Simulation summary

Formula  Symmetry  System  Method  Remark  Result  experiment
Sc₂Cd₃SnO₈  #8  -  r2SCAN  -  hole eff. mass (directional harmonic avg.) 3.525 m₀  -
BaTiO₃  #20  uniaxially strained by +1% along [001]  WC  -  hole eff. mass (directional harmonic avg.) 1.777 m₀  -
alpha-Si3N4  P31c  -  r2SCAN  -  hole eff. mass (directional harmonic avg.) 1.390 m₀  -
ordered NaBr₀.₇₅Cl₀.₂₅  #221  lattice parameters set to Ag₄Br₃Cl values  PBE  -  hole eff. mass (directional harmonic avg.) 1.014 m₀  -
CaF2  Pnma  -2% uniaxial strain along [010]  r2SCAN  doubtful  hole eff. mass (directional harmonic avg.) 2.297 m₀  -
Pb7S6Se  C2/m  -1% uniaxial strain along [001]  r2SCAN  doubtful  hole eff. mass (directional harmonic avg.) 0.146 m₀  -
ordered Ga₀.₅Al₀.₅Sb  #156  -  r2SCAN  -  hole eff. mass (directional harmonic avg.) 0.125 m₀  -
HfSn2SiO8  Pmmm  -1% biaxial strain in the (001) plane  PBEsol  -  hole eff. mass (directional harmonic avg.) 2.012 m₀; strain energy 4.681 meV atom⁻¹; average in-plane stress (tensile positive) -6.376 GPa  -
PbCd₅S₂Se₄  #8  uniaxially strained by -0.75% along [010]  LDA  doubtful  hole eff. mass (directional harmonic avg.) 1.017 m₀  -
ordered GaP₀.₅As₀.₅  #156  -  PBE  -  hole eff. mass (directional harmonic avg.) 0.204 m₀  -
ScAlO₃  #15  at 8 GPa  PBE  -  hole eff. mass (directional harmonic avg.) 0.931 m₀  -
ScPb2TaO6  Pmm2  +1% biaxial strain in the (001) plane  PBEsol  doubtful  hole eff. mass (directional harmonic avg.) 0.698 m₀  -
CdGeO2  P4mm  -  r²SCAN+rVV10  -  hole eff. mass (directional harmonic avg.) 0.955 m₀  -
YGaSc₂Al₂N₆  #5  at 2 GPa  PBEsol  -  hole eff. mass (directional harmonic avg.) 0.465 m₀  -
Al₃PAs₂  #156  -  AM05  -  hole eff. mass (directional harmonic avg.) 0.267 m₀  -
Li2NiH4  I4/mmm  on the lattice of Li2PdH4  PBE  -  hole eff. mass (directional harmonic avg.) 2.806 m₀; G_VRH 10.99 GPa; Hill-averaged Young's modulus 27.14 GPa; elastic stiffness coefficient c11 58.83 GPa; elastic stiffness coefficient c12 2.08 GPa  -
zincblende GaP  -  -  r2SCAN  -  hole eff. mass (directional harmonic avg.) 0.227 m₀; temperature of fusion (T_fus) 1741 K  hole mass = 0.6 m_e (weighted average), melting point = 1480 °C (zinc blende)
InGaAl₂N₄  #156  uniaxially strained by +0.5% along [11̄00]  PBEsol  -  hole eff. mass (directional harmonic avg.) 0.689 m₀; strain energy 0.210 meV atom⁻¹; uniaxial stress (tension positive) 1.237 GPa  -
Ta₃VN₄O₄  #8  lattice parameters set to Ta₃NbN₄O₄ values  rSCAN  -  hole eff. mass (directional harmonic avg.) 1.168 m₀  -
Pb3ZrTi2O9  Pmm2  +2% biaxial strain in the (100) plane, other dimensions held  PBEsol  doubtful  hole eff. mass (directional harmonic avg.) 0.548 m₀  -
ZrSi₅N₈  #166  -  PBEsol  -  hole eff. mass (directional harmonic avg.) 0.630 m₀; G_VRH 182.5 GPa; Hill-averaged Young's modulus 443.8 GPa; elastic stiffness coefficient c11 540.5 GPa; elastic stiffness coefficient c12 140.5 GPa  -
SrHCl  #194  -  PBEsol  doubtful  hole eff. mass (directional harmonic avg.) 0.732 m₀  -
La2BiAl3O9  Cmmm  -  PBEsol  doubtful  hole eff. mass (directional harmonic avg.) 1.302 m₀  -
GeSnS2Se2  -  sheet, -2.4% uniaxial strain along a shortest lattice vector  r2SCAN  -  hole eff. mass (directional harmonic avg.) 0.402 m₀; strain energy 5.537 meV atom⁻¹; 2D uniaxial stress σ (positive in tension) -1.958 N/m  -
ZnY₆SiN₈  #6  -  PBEsol  doubtful  hole eff. mass (directional harmonic avg.) 0.615 m₀  -
cubic SrHfO3  Pm-3m  -  PBEsol  doubtful  hole eff. mass (directional harmonic avg.) 1.240 m₀  -
Mg₂NCl  #166  +1.5% shear, axes [112̄0] and [11̄00]  LDA  doubtful  hole eff. mass (directional harmonic avg.) 0.696 m₀  -
MgSnN₂  #166  -  PBEsol  -  hole eff. mass (directional harmonic avg.) 0.997 m₀; G_VRH 124.0 GPa; Hill-averaged Young's modulus 299.2 GPa; elastic stiffness coefficient c11 387.9 GPa; elastic stiffness coefficient c12 93.43 GPa  -
RbSO₂F  #11  biaxially strained by +2% in the (001) plane, cell otherwise fixed  LDA  doubtful  hole eff. mass (directional harmonic avg.) 4.356 m₀  -
BiAlO₃  #160  -  GLLB-SC  -  hole eff. mass (directional harmonic avg.) 1.743 m₀  -
orthorhombic tridymite (SiO2)  C2221  -  PBEsol  doubtful  hole eff. mass (directional harmonic avg.) 2.381 m₀  -
Sn₂Ge₂Se₃Te  #6  uniaxially strained by +0.8% along [010]  GLLB-SC  -  hole eff. mass (directional harmonic avg.) 0.271 m₀  -